Q: What does a hydrogen-like model (on r²SCAN+rVV10's band mass) give for Cu at an interstitial site in Sb$_2$AsS$_2$ (C2/m) (remark: a hydrogen-like estimate)?
A: The defect donor level below the conduction band edge is 0.00 eV and the energy separation between the deepest defect level and the nearest band edge is 0.00 eV.